RbScO2 in P63/mmc, No. 194, at 3 GPa | PBEsol (remark: without LO-TO splitting) | highest optical phonon frequency at Γ 597 cm⁻¹
MgGa2SiN4 in I-42m, at 9 GPa | r2SCAN (remark: without LO-TO splitting) | highest optical phonon frequency at Γ 848 cm⁻¹
Al2SSe2 in I41md, No. 109 | rev-vdW-DF2 (remark: without LO-TO splitting) | highest optical phonon frequency at Γ 490 cm⁻¹
ZrTeHBr in R3m, No. 160 | r2SCAN+D3(BJ) | E_f -1.21 eV/atom
BeGaAlSe4 in I-4, No. 82, +0.8% biaxial strain in the (001) plane | PET-OMAD-S (machine-learned potential) (remark: without LO-TO splitting) | highest optical phonon frequency at Γ 488 cm⁻¹
HfPt3S8 in P-3m1 | HSE06+D3(BJ) | volume 18.0 Å³/atom
In3AlP2As2 in Amm2, +0.5% uniaxial strain along [001] | DD-r2SCANH | calculated minimum vertical band gap 1.470 eV
Fe2NiRu5 in I4/mmm, No. 139 | PET-OMat-S (machine-learned potential) | volume 12.7 Å³/atom
MgSbSe2I in C2/m, No. 12, +1.6% uniaxial strain along [100] | r2SCAN | strain energy per atom 0.863 meV atom⁻¹ | uniaxial stress (tension positive) 0.596 GPa
ZrPd3 in Pm-3m, on the lattice of TiPd3 | PBEsol | density of states N(E) averaged over approximately EF ± 0.2 eV 0.286 states/eV per atom | mean Fermi speed 3.177 10⁵ m/s | polarization-averaged intraband plasma energy 2.790 eV | ⟨ρλ⟩ (orientational average) 37.74 10⁻¹⁶ Ω m²
Ta2MoSe4Te2 in P3m1, No. 156 | r2SCAN+rVV10 | volume 24.1 Å³/atom
RbLi2SeCl in I4mm, No. 107 | PBEsol | static dielectric constant 8.6
SiGe5P6 in Cm, No. 8 | HSE06+D3(BJ) | calculated Eg 0.00 eV
CsSrInBr6 in P312 | vdW-DF3-opt2 | volume 40.7 Å³/atom
NaBrCl2 in R-3m | r2SCAN (remark: doubtful: it relaxed to a cell whose proportions differ from the given one's by over 8%) | effective mass of electrons 0.99 m_e
Ca2ThTe4 in Cmmm | PBEsol+SOC (remark: doubtful: it includes the strain energy of another functional's geometry) | E_f -1.36 eV/atom